Computed values

HSE06 gives the (100) surface of FrCuO [Cmcm] (6.1 Å film) a surface energy γ of 0.14 J/m2.
r2SCAN+rVV10 predicts that a neutral S vacancy (site 1 of 3) in W2S3Se [Imm2] (24-atom cell, from the pure elements) has an E$_f$ of 3.69 eV.
SG4 predicts that the (101) surface of Ti4IrRh [P4/mmm] (8.7 Å film) has a WF of 3.20 eV.
HSE06 predicts that Sr$_2$LaFeO$_6$ [Fm$\bar{3}$m] (remark: not the ground state; doubtful: two programs disagree under PBEsol) has a calculated E$_{gap}$ of 2.13 eV.
HSE06 predicts that a neutral Zn vacancy in Zn2TiO4 [Fd-3m] (28-atom cell) has a calculated maximum gap around the Fermi energy of 4.472 eV, a calculated energy separation between the highest filled and lowest empty states of 0.000 eV, a net magnetic moment of the simulation cell (spin only) of 2 Bohr magnetons and a largest local magnetic moment (spin contribution) of 0.208 Bohr magnetons. Measurements on undoped Zn2TiO4 (cubic inverse spinel, Fd-3m) find an optical gap of 3.44 eV (direct Tauc plot, phase assigned within multiphase powder, diffuse reflectance Tauc plot).
PBEsol predicts that a neutral Gd vacancy in Gd2CuO4 [Cmce] (28-atom cell) has a DOS within ~0.4 eV of E$_F$ of 0.517 states/eV per atom, a spin polarization near the Fermi level of 61.19 %, a net magnetic moment of the simulation cell (spin only) of 46.04 Bohr magnetons and a largest local magnetic moment (spin contribution) of 6.801 Bohr magnetons.
LDA gives Pb$_2$RuBiO$_6$ (001) [P2$_1$/c] (t$_{film}$ = 12.5 Å) (remark: not the ground state; doubtful) a WF of 4.14 eV.
r2SCAN predicts that vanadium at the titanium position in TiCo$_4$Au [F$\bar{4}$3m] (site fraction 1/4) (remark: doubtful) has an a of 6.723 Å, a mean distance between the dopant and its 16 nearest neighbours of 2.812 Å and a volume change per atom of -0.220 %.
LDA predicts that ordered ScAs$_{0.5}$Sb$_{0.5}$ [P6$_3$/mmc] (remark: doubtful) has a DOS within ~0.4 eV of E$_F$ of 0.275 states/eV per atom.
HISS predicts that the (11-20) surface of Mg2Pb2SnS5 [R3m] (7.9 Å film) (remark: doubtful: the cells may differ in a second way, such as a distortion that only some of them made, so their differences needn't come from the stated change) has an electron affinity χ of 2.93 eV.
r2SCAN gives Ti$_4$Ru$_2$Fe$_4$Ir$_2$ZnGa$_3$ [Fmm2] a DOS within ~0.4 eV of E$_F$ of 0.516 states/eV per atom, a spin polarization near the Fermi level of -45.62 % and a largest local magnetic moment (spin contribution) of 2.104 Bohr magnetons.
HSE06 predicts that Sn substituting for As in La6As2P3Se [P-1] (1 in 6) has a DOS within ~0.4 eV of E$_F$ of 0.164 states/eV per atom.
SOGGA predicts that copper at the gold position (CuAu) (6-fold site) in Ni$_3$Au$_3$Te$_8$ [R$\bar{3}$m] (site fraction 1/6) has a DOS within ~0.4 eV of E$_F$ of 0.609 states/eV per atom.
HSE06 predicts that a neutral titanium vacancy defect (VTi) in Zr$_2$TiIn [P4/mmm] (32-atom cell, chemical potentials of the pure elements) (remark: doubtful: it includes the strain energy of another functional's geometry) has an E$_f$ of 1.56 eV.
DD-RSH-CAM gives Ga$_2$Se$_2$Te [Cc] a calculated maximum gap around the Fermi energy of 2.321 eV and a calculated energy separation between the highest filled and lowest empty states of 2.321 eV.
PBEsol gives zinc at the aluminum position (ZnAl) in CsCl-type NiAl (25% Zn doping) a DOS within ~0.4 eV of E$_F$ of 0.492 states/eV per atom.
PBEsol gives RuIr$_4$Co$_3$ [P4/mmm] a calculated E$_{gap}$ of 0.00 eV.
PBEsol predicts that K2NiF4-type Ca$_2$SiO$_4$ (100) (t$_{film}$ = 5.3 Å) has a surface energy γ of 1.34 J/m2.
HSE06 predicts that ScPtNiGa [P63mc] has a calculated E$_{gap}$ of 0.00 eV.
r2SCAN predicts that neutral antisite copper on the germanium sublattice (CuGe) (site 1 of 3) in La$_2$Cu$_3$GaGe$_4$ [P$\bar{4}$m2] (periodic cell with 30 atoms) has a mean radial shift ⟨Δr⟩ of the defect's first neighbours (negative if inward) of 0.016 Å and a largest host-atom relaxation distance of 0.131 Å.
PBEsol predicts that LaSmN$_2$ [P4/mmm] has a magnetic moment per atom of 1.26 μB/atom.
PBEsol+D3(BJ) predicts that silicon at the arsenic position (SiAs) (6-fold site) in a sheet of As$_2$Se$_3$ (6.25% Si doping) has a calculated maximum gap around the Fermi energy of 0.471 eV and a calculated energy separation between the highest filled and lowest empty states of 0.000 eV.
PBEsol gives Ti8HfVGe6 [I-42m] an E$_{form}$ of -0.69 eV/atom.
r2SCAN+rVV10 predicts that germanium at the indium position (GeIn) (9-fold site) in Y$_3$PtIn$_5$ [P31m] (site fraction 1/15) has a DOS within ~0.4 eV of E$_F$ of 0.302 states/eV per atom.